Calculated properties

compound  symmetry  case  theory  remark  result
bare wurtzite ZnO(10-10)  -  F atom (bonded to Zn of the surface) of reacted NF3 (split into FN (on O) and 2 × F (on Zn)), coverage 0.75 per nm²  HSE06 ΔSCF on r2SCAN+rVV10 geometries  not checked against measurements; other products may be lower; less sure, as electrons probably drifted into a level that the hole pulls down  core-level F 1s binding-energy shift (relative to F bonded to N in gaseous NF3) -6.86 eV
pristine α-Al2O3(0001)  -  F atom (in F3S; bonded to S; F-S 1.60 Å) of reacted SF4 (split into F3S (on O) and F (on Al)), surface coverage 0.73 nm⁻²  HSE06 ΔSCF on r2SCAN+rVV10 geometries  not checked against measurements; other products may be lower  core-level F 1s binding-energy shift (relative to F bonded to S in gaseous SF4, a mean over 4 such atoms) -1.85 eV
MgO  Fm-3m  B on Mg's site next to F on O's site, charge 0, atom: F with 3 Mg at 1.86 to 1.98 Å, part of the defect  PBEsol ΔSCF on r2SCAN geometries  such values missed their lab check, which had only other elements  core-level F 1s binding-energy shift (relative to F on O's site at charge +1) -1.92 eV
baddeleyite (zirconium dioxide)  -  F-Ti pair (F_i–Ti_Zr), charge -1, atom: F with 3 Zr at 2.22 to 2.34 Å and 6 O at 2.29 to 2.63 Å, part of the defect  PBEsol ΔSCF on r2SCAN geometries  such values missed their lab check, which had only other elements  core-level F 1s binding-energy shift (relative to F on O's site at charge +1) -1.71 eV
Si0.5Ge0.5(100), with OH on each dimer's Si and H on its Ge, on alternate sides of the row  -  F atom (in F6Mo; bonded to Mo; accepting an H bond from O; one of 5 alike) of reacted MoF6 (split into F5Mo (on Ge) and F (on Si)), coverage 0.82 per nm²  PBEsol ΔSCF on r2SCAN+rVV10 geometries  not checked against measurements; one random arrangement of the alloy; other products may be lower; less sure, as electrons probably drifted into a level that the hole pulls down  core-level F 1s binding-energy shift (relative to F bonded to Mo in gaseous MoF6) -4.25 eV
α-quartz SiO2(10-10) with 7.6 vicinal silanols per nm²  -  F atom (in F5W; bonded to W; accepting an H bond from O; one of 5 alike) of the adsorbed product of the step O-H* + WF6 → O-WF5* + HF, coverage 0.76 per nm²  r2SCAN ΔSCF on r2SCAN+rVV10 geometries  not checked against measurements; the product may have lower forms  core-level F 1s binding-energy shift (relative to F bonded to W in gaseous WF6) -1.27 eV; initial-state part of the F 1s shift (relative to F bonded to W in gaseous WF6) -0.39 eV; final-state (screening) part of the F 1s shift (relative to F bonded to W in gaseous WF6) -0.88 eV
a-HfO2 with F coverage of 6.7 nm⁻²  -  F atom (bonded to Hf of the surface) of reacted HF (split into F (on Hf) and H (on O)), surface coverage 0.84 nm⁻²  r2SCAN ΔSCF on r2SCAN+rVV10 geometries  not checked against measurements; one small patch, and a learned potential made the glass; the surface is metastable, as it has a lower form; other products may be lower  core-level F 1s binding-energy shift (relative to F bonded to H in gaseous HF) -4.91 eV; initial-state part of the F 1s shift (relative to F bonded to H in gaseous HF) -1.35 eV; final-state (screening) part of the F 1s shift (relative to F bonded to H in gaseous HF) -3.56 eV
wurtzite gallium nitride  P63mc  Li-F pair (LiGa–FN), charge 0, atom: F with 3 Ga at 2.11 to 2.16 Å and 1 Li at 2.23 Å, part of the defect  PBEsol ΔSCF on r2SCAN geometries  such values missed their lab check, which had only other elements  core-level F 1s binding-energy shift (relative to F on N's site at charge +2) -0.75 eV
4H-SiC  P63mc  vanadium (V, which isn't a vacancy) on Si's site next to interstitial F, 4H polytype, charge +2, on the Si site with 4 C at 1.88 to 1.89 Å, atom: F with 1 C at 1.46 Å and 1 V at 1.88 Å, part of the defect  PBEsol ΔSCF on r2SCAN geometries  such values missed their lab check, which had only other elements  core-level F 1s binding-energy shift (relative to F on C's site at charge +1) -0.08 eV
germanium (100) surface (2×1) whose dimers each carry one hydrogen atom and one OH group, with all the groups on the same side of the row  -  F atom (bonded to Ge of the surface; F-surface Ge 1.80 Å) of reacted ClF3 (split into ClF (with no bond to the surface) and 2 × F (on Ge)), surface coverage 0.78 nm⁻²  PBEsol ΔSCF on r2SCAN+rVV10 geometries  not checked against measurements; other products may be lower  core-level F 1s binding-energy shift (relative to F bonded to Cl in gaseous ClF3, a mean over 3 such atoms) -3.84 eV
chlorinated rutile TiO2(110), with 2.6 terminal Cl and 2.6 bridging Cl per nm²  -  F atom (bonded to 2 Ti of the surface) of reacted F2 (split into 2 × F (on Ti)), coverage 0.87 per nm²  PBEsol ΔSCF on r2SCAN+rVV10 geometries  not checked against measurements; other products may be lower  core-level F 1s binding-energy shift (relative to F bonded to F in gaseous F2) -5.91 eV